Simulation summary

rev-vdW-DF2 run on MoSTe (P3m1), Bi substituting for S (site 2 of 4), 25% Bi finished: a = 3.360 Å, c lattice constant = 27.33 Å, doped-site bond distance d_avg, averaged over the 3 nearest neighbours = 2.959 Å, per-atom volume change ΔV/V_0 = 4.436 %
revPBE run on Ga₅AsSb₄ (I4̄m2) (remark: doubtful: it includes the strain energy of another functional's geometry) finished: heat of formation = -0.2 eV atom⁻¹
PBE run on ZrTiO₄(001) surface (I4₁/a), 7.8 Å thick layer finished: E_vac − E_VBM = 7.4 eV
rev-vdW-DF2 run on WMo₃O₁₂ (Cm) finished: heat of formation = -2.1 eV atom⁻¹
PBE run on Pb₂SSe(112̄0) surface (R3̄m), 4.3 Å thick layer finished: avg. NN distance r_NN = 2.761 Å, slab thickness between the outermost nuclei = 1.972 Å, shortest interatomic distance = 2.728 Å
PBE+D3(BJ) run on InGaSSe (P3m1), 2D form, 1L finished: E_vac − E_VBM = 5.8 eV
LDA run on Au(001) surface (I4/mmm), 8.6 Å thick layer finished: theoretical electronic band gap = 0.0 eV [expt.: bulk Au (phase not stated): band gap 0 eV (a metal, no gap)]
PBEsol run on Sr2HfRuO6 (I4/m) finished: DOS within ~0.4 eV of E_F = 0.298 states/eV per atom, near-E_F spin polarization = -62.60 %, largest on-site spin moment = 1.054 μ_B
optB86b-vdW run on PtAuSn₈ (C222) (remark: doubtful: it includes the strain energy of another functional's geometry) finished: heat of formation = -0.2 eV atom⁻¹
SevenNet-l3i5 (machine-learned potential) run on InGaAl₁₀As₁₂ (Amm2) finished: polycrystalline shear modulus in the Voigt-Reuss-Hill approximation = 30.52 GPa, polycrystalline Young's modulus (Hill) = 78.82 GPa, max. Γ phonon freq. (computed cell) = 359.0 cm⁻¹, E_mix (ref. GaAl₅As₆ and InAl₅As₆, both Pmm2) = -0.077 meV atom⁻¹, isotropic Poisson ratio (VRH) = 0.291, estimated Vickers hardness (empirical correlation) = 4.609 GPa
PBE+D3(BJ) run on In3GaSe4 (P3m1) finished: theoretical largest gap near E_F = 0.283 eV, theoretical gap between the highest occupied and lowest unoccupied levels = 0.283 eV
PBE run on NbC (F-43m), neutral Nb vacancy, 32-atom cell, C-rich finished: formation enthalpy = 4.3 eV
PBE run on Mg₃Zn₂O₅ (C2/m) finished: B_0 = 157 GPa
PBEsol run on LiNb2O5 (Pmmn), (010) surface, 12.1 Å film finished: DOS within ~0.2 eV of E_F = 0.219 states/eV per atom
PBE run on Ti(111) surface (Fm3̄m), 9.5 Å thick layer finished: avg. NN distance r_NN = 2.769 Å, slab thickness between the outermost nuclei = 6.880 Å, shortest interatomic distance = 2.769 Å
PBE run on Co₄HfZrGe₄ (Cmmm) finished: DOS within ~0.4 eV of E_F = 0.726 states/eV per atom
PBE run on Ta₂O₅ (Pmmn) finished: heat of formation = -2.9 eV atom⁻¹ [expt.: Ta2O5 (β, orthorhombic): formation enthalpy -2047.3 kJ/mol, or -3.0313 eV/atom]
SevenNet-l3i5 (machine-learned potential) run on Ru₂IrCo(100) surface (I4/mmm), 3.7 Å thick layer finished: surface formation energy = 1.9 J/m^2
PET-OMat-S+D3(BJ) (machine-learned potential) run on LiAlO₂ (P4₁2₁2), Li_{Al}⁰ defect, 32-atom cell, μ_i = μ_i(pure element) finished: formation enthalpy = 7.8 eV
EAM (force field) run on FeCo₂(001) surface (I4/mmm), 21.3 Å thick layer finished: surface formation energy = 2.0 J/m^2
RPBE+D3 run on zinc-blende CdTe (F-43m) finished: harmonic average of the effective mass of holes over crystal directions = 0.170 m_e [expt.: hole mass 0.63 m_e]
PBE+D3 run on monoclinic GaTe, 2D form, 1L (remark: doubtful: it includes the strain energy of another functional's geometry) finished: heat of formation = -0.3 eV atom⁻¹
PW91 run on InBi (P4/nmm) finished: average Fermi velocity = 6.519 10⁵ m/s
WC run on FePtSi₂(001) surface (P2₁), 4.7 Å thick layer (remark: doubtful: it includes the strain energy of another functional's geometry) finished: surface formation energy = 1.4 J/m^2